DFT results

formula & symmetry & functional & result & experiment \\
\hline
ZrTiN2 & R-3m & DFT (PBEsol) & density 6.57 g/cm³; energy above competing phases 52 meV/atom; states at Fermi level 0.38 per eV per atom & - \\
Ga$_2$ZnTi & P4/mmm & r2SCAN+rVV10 & density 7.14 g/cm³; cohesive energy 3.60 eV/atom; states at Fermi level 0.258 per eV per atom & - \\
Er$_2$BaTe$_4$ & Pnma & r2SCAN+rVV10 & density 6.71 g/cm³; energy above competing phases -42 meV/atom & - \\
Be$_4$CdTe$_5$ & I-4m2 & r2SCAN+rVV10 & density 5.31 g/cm³; energy above competing phases 34 meV/atom; cohesive energy 3.38 eV/atom & - \\
defect chalcopyrite ZnGa2Se4 & I-4 & r2SCAN+rVV10 & density 5.20 g/cm³; energy above competing phases -28 meV/atom; cohesive energy 3.40 eV/atom & density = 5.21 g/cm³ (defect chalcopyrite, structure assignment uncertain) \\
In3S4 & I-43m & DFT (r2SCAN) & density 4.92 g/cm³; energy above competing phases 79 meV/atom; cohesive energy 3.39 eV/atom; states at Fermi level 0.28 per eV per atom & - \\
Zn4BeS5 & I-4 & DFT (r2SCAN) & density 3.89 g/cm³; energy above competing phases 9 meV/atom; cohesive energy 3.47 eV/atom & - \\
Sc3TlN & Pm-3m & DFT (r2SCAN) & density 6.65 g/cm³; energy above competing phases -110 meV/atom; cohesive energy 5.00 eV/atom; states at Fermi level 0.46 per eV per atom & - \\
ThInO & P4/nmm & DFT (r2SCAN) & density 9.14 g/cm³; energy above competing phases 164 meV/atom; cohesive energy 5.90 eV/atom; states at Fermi level 0.37 per eV per atom & - \\
GaCo$_3$Fe$_2$ & P-3m1 & DFT (PBEsol) & density 8.90 g/cm³; energy above competing phases 1 meV/atom; states at Fermi level 0.35 per eV per atom & - \\
CdCa$_2$N$_2$ & I4/mmm & DFT (r2SCAN) & density 4.28 g/cm³; energy above competing phases 4 meV/atom; cohesive energy 3.65 eV/atom & - \\
ordered Mg$_{0.8}$Cd$_{0.2}$Te & I-4 & r2SCAN+rVV10 & density 4.19 g/cm³; energy above competing phases 2 meV/atom; cohesive energy 3.04 eV/atom & - \\
In26CN27 & F-43m & r2SCANh & density 6.92 g/cm³; energy above competing phases 107 meV/atom & - \\
Ta$_2$SbO$_6$F & Imma & r2SCAN+rVV10 & density 7.08 g/cm³; energy above competing phases 165 meV/atom; cohesive energy 6.34 eV/atom & - \\
ilmenite-type MnNiO$_3$ & - & DFT (r2SCAN) & density 5.77 g/cm³; energy above competing phases -52 meV/atom; cohesive energy 5.03 eV/atom & - \\
SmH$_2$ & Fm-3m & DFT (r2SCAN) & density 6.53 g/cm³; states at Fermi level 0.235 per eV per atom & density = 6.52 g/cm³ \\
ordered Hf$_{0.875}$Ti$_{0.125}$O$_2$ & P1 & r2SCAN+rVV10 & density 9.90 g/cm³; energy above competing phases 31 meV/atom; cohesive energy 7.83 eV/atom & - \\
Pd$_4$Ca$_3$Si$_4$N$_3$ & I4/mmm & DFT (r2SCAN) & density 5.24 g/cm³; energy above competing phases 93 meV/atom; cohesive energy 4.98 eV/atom; states at Fermi level 0.24 per eV per atom & - \\
ZnMnO$_5$P & C2/c & r2SCAN+U & density 4.25 g/cm³; energy above competing phases 25 meV/atom & - \\
Ba2CdTeO6 & Fm-3m & r2SCAN+rVV10 & density 7.00 g/cm³; energy above competing phases -77 meV/atom; cohesive energy 4.79 eV/atom & - \\
Ti$_6$CN$_3$ & P2$_1$/m & DFT (r2SCAN) & density 5.09 g/cm³; energy above competing phases 108 meV/atom; cohesive energy 6.40 eV/atom; states at Fermi level 0.40 per eV per atom & - \\
C49 TiSi$_2$ & Cmcm & DFT (PBEsol) & density 4.14 g/cm³; energy above competing phases -103 meV/atom; states at Fermi level 0.26 per eV per atom & density = 3.9 g/cm³ (C49) \\
Na2ZnSe2 & Ibam & r2SCAN+rVV10 & density 3.89 g/cm³; energy above competing phases 9 meV/atom; cohesive energy 2.97 eV/atom & - \\
Ga$_2$FeF$_9$ & P-3c1 & r2SCAN+rVV10 & density 4.44 g/cm³; energy above competing phases 9 meV/atom; cohesive energy 4.42 eV/atom & - \\
MgZn2-type Ag$_2$K & - & DFT (r2SCAN) & density 5.86 g/cm³; energy above competing phases 14 meV/atom; cohesive energy 2.18 eV/atom; states at Fermi level 0.25 per eV per atom & - \\
Sc4CoNi2 & R-3m & DFT (r2SCAN) & density 4.86 g/cm³; energy above competing phases 55 meV/atom; cohesive energy 4.62 eV/atom; states at Fermi level 0.50 per eV per atom & - \\
In$_2$HgEr & P4/mmm & r2SCAN+rVV10 & density 10.80 g/cm³; energy above competing phases -2 meV/atom; states at Fermi level 0.30 per eV per atom & - \\
ScAuO$_2$ & P6$_3$/mmc & DFT (r2SCAN) & density 8.21 g/cm³; energy above competing phases 12 meV/atom & - \\
BiAu$_3$Pd$_4$ & I4/mmm & DFT (r2SCAN) & density 14.82 g/cm³; energy above competing phases 15 meV/atom; cohesive energy 3.78 eV/atom; states at Fermi level 0.38 per eV per atom & - \\
Nd2O3 & P-3m1 & DFT (r2SCAN) & density 7.23 g/cm³; energy above competing phases 6 meV/atom & density = 7.31 g/cm³ \\
V$_2$SiO$_5$ & Fddd & DFT (r2SCAN) & density 3.91 g/cm³; energy above competing phases 6 meV/atom; cohesive energy 6.31 eV/atom & - \\
NiCs$_2$As$_2$ & Cmcm & DFT (r2SCAN) & density 4.86 g/cm³; energy above competing phases -34 meV/atom; cohesive energy 2.90 eV/atom & - \\